When ordered Sr₅N₂Se₀.₅S₁.₅ (space group P1) (under biaxial strain of -3% in the (010) plane) is calculated with PET-OMAD-S (machine-learned potential), the average volume per atom is 23.7 Å3/atom.
We ran HSE06 on SnIn₂As (space group P6₃/mmc) and found that its average volume per atom is 25.8 Å3/atom.